DFT results

Calculations on Sc2Ru4BCSi2 [Amm2] with PET-OMat-S (machine-learned potential) yield a mean atomic volume of 13.5 Å^3/atom.
Calculations on tetragonal MnIrCaSi₂ [I4̄m2, No. 119] with GGA-PBEsol yield a mean atomic volume of 16.1 Å^3/atom.
Calculations on rhombohedral ordered Mg₀.₂Hg₀.₈Se [R3m, No. 160] with PET-MAD-S 1.6 (machine-learned potential) yield a lowest optical phonon frequency at Γ (imaginary shown as negative) of 17.66 cm^-1.
Calculations on SnPb2ZnSeTe3 [Pm] with r²SCAN yield a mean atomic volume of 32.4 Å^3/atom.